* (101) surface of α-cristobalite SiO2 with 4.9 Q³ silanols/nm², band of the Hf-O stretch of O bonded to B and Hf (one mode per cell) at the reacting site after the step B-O-H* + HfCl4 → B-O-HfCl3* + HCl (earlier: BCl3 binds at O-H and loses Cl as HCl, then H2O replaces the grafted group's Cl with OH, releasing HCl (twice)), 1.6 nm² cell: GGA-PBEsol (remark: such values missed their lab check in r2SCAN+rVV10; the product may have lower forms; less sure, as it couples to atoms that were held) harmonic frequency ω 608 cm^-1
* β-Si3N4(0001) with 6.0 NH2/nm² and 6.0 NH/nm², band of the Si-N stretch of NH2 bonded to Si (mixed with the motion of the slab's own bonds; 5 modes per cell) at the reacting site before the step Ru(dmbd)(CO)3 → Ru(dmbd)(CO)2* + CO (dmbd = 2,3-dimethylbutadiene), 1.5 nm² cell: r2SCAN+rVV10 (remark: such values missed their lab check in r2SCAN+rVV10) intensity-weighted centroid of the harmonic frequencies 834 cm^-1, harmonic frequency of the deuterated isotopologue (D replacing H) 791 cm^-1